Computed values

MgZn3Te4 (I-42m) was studied in r²SCAN, where its ε_elec from r2SCAN equals 6.99.
orthorhombic SrLaGaO4 (strontium lanthanum gallate) (P2_12_12_1, #19) was studied in r²SCAN, where its ε_elec from r2SCAN equals 3.83. In the lab, SrLaGaO4 (tetragonal, I4/mmm) shows an electronic permittivity of 4.54 (along a, infrared reflectance).
InGa7As8 (F-43m) was studied in r²SCAN, where its ε_elec from r2SCAN equals 11.99.
Within r²SCAN, wolframite-type gallium tantalate is found to have an ε_elec from r2SCAN of 4.61.
trigonal Mg4CdTe5 (P3m1, #156) was studied in r²SCAN, where its ε_elec from r2SCAN equals 5.37.
cubic Sc3Al5O12 (Ia-3d, #230) was studied in r²SCAN, where its ε_elec from r2SCAN equals 3.70.
tetragonal YAgTe2 (P-42_1m, #113) was studied in r²SCAN, where its ε_elec from r2SCAN equals 9.74.
orthorhombic Cs2HfO3 (Cmcm, #63) was studied in r²SCAN, where its ε_elec from r2SCAN equals 3.28.
grumiplucite (Bi2HgS4) was studied in r²SCAN, where its ε_elec from r2SCAN equals 10.00.
monoclinic Ca2Hf3O8 (C2/m, #12) was studied in r²SCAN, where its ε_elec from r2SCAN equals 3.60.
orthorhombic SrO2 (strontium peroxide) (Immm, #71) was studied in r²SCAN, where its ε_elec from r2SCAN equals 2.97.
Within r²SCAN, rhombohedral Ag3BO3 (silver orthoborate) (R-3c, #167) is found to have an ε_elec from r2SCAN of 5.00.
Within r²SCAN, tetragonal GeTe2 (germanium ditelluride) (I-42d, #122) is found to have an ε_elec from r2SCAN of 10.90.
tetragonal K2HgGeTe4 (I-42m, #121) was studied in r²SCAN, where its ε_elec from r2SCAN equals 7.74.
stannite Cu2ZnSiTe4 (I-42m) was studied in r²SCAN, where its ε_elec from r2SCAN equals 11.14.
Within r²SCAN, monoclinic MgTeO4 (P2_1/c, #14) is found to have an ε_elec from r2SCAN of 3.68.
monoclinic Cs3GeTe3 (C2/c, #15) was studied in r²SCAN, where its ε_elec from r2SCAN equals 5.02.
Within r²SCAN, tetragonal AgCd2InSe4 (I-42m, #121) is found to have an ε_elec from r2SCAN of 7.33.
Ca3PdP2 (Pnma) was studied in r²SCAN, where its ε_elec from r2SCAN equals 11.25.
Within r²SCAN, orthorhombic CdGeAsP (I2_12_12_1, #24) is found to have an ε_elec from r2SCAN of 12.42.
Within r²SCAN, Ba3Hf2O7 (I4/mmm) is found to have an ε_elec from r2SCAN of 4.16.
La2CuS4 (P21/c) was studied in r²SCAN, where its ε_elec from r2SCAN equals 7.62.
Zn2Sn2BiP3 (C2) was studied in r²SCAN, where its ε_elec from r2SCAN equals 14.05.
tetragonal BaGaAlSe4 (P4/nbm, #125) was studied in r²SCAN, where its ε_elec from r2SCAN equals 5.18.